Simulation summary

A 2D sheet of BiSbTe$_3$ was studied in PBE+D3(BJ), where its ionization energy equals 5.2 eV.
Within r²SCAN, a 2D sheet of ordered W$_{0.5}$Mo$_{0.5}$Te$_2$ is found to have an ionization energy of 5.0 eV.
A sheet of BiSbSeTe2 (-3% biaxial strain in its plane) was studied in r²SCAN+D3(BJ) (remark: doubtful), where its ionization energy equals 5.0 eV.
A 2D sheet of calcium hydride iodide (CaHI) was studied in GGA-PBEsol, where its ionization energy equals 6.5 eV.
Within r²SCAN+rVV10, a 2D sheet of Pt$_3$S$_3$Te$_2$Se (biaxially strained in plane by -1%) (remark: doubtful) is found to have an ionization energy of 5.2 eV.
Within GGA-PBEsol, a sheet of W3S5Se (+0.75% uniaxial strain along a shortest lattice vector) (remark: doubtful) is found to have an ionization energy of 5.5 eV.
A 2D sheet of tungsten(IV) telluride (WTe$_2$) was studied in HSEsol (remark: doubtful: the step to a band edge, which was taken from another method's bands, may not hold here), where its ionization energy equals 5.1 eV.
A 2D sheet of gallium monoselenide (GaSe) was studied in HSEsol, where its ionization energy equals 6.4 eV.
A sheet of SnGeSeTe (+1.6% uniaxial strain in its plane, at right angles to a shortest lattice vector, other dimensions held) was studied in rSCAN (remark: doubtful), where its ionization energy equals 4.1 eV.
A 2D sheet of germanium(II) selenide (GeSe) (+0.75% uniaxial strain along the shortest lattice vector) was studied in revTPSS, where its ionization energy equals 4.3 eV.
A 2D sheet of Sb$_2$SeTe$_2$ was studied in PW91, where its ionization energy equals 5.1 eV.
Within HSE, a 2D sheet of Sb$_2$STe$_2$ (biaxially strained in plane by +0.75%) (remark: doubtful) is found to have an ionization energy of 5.1 eV.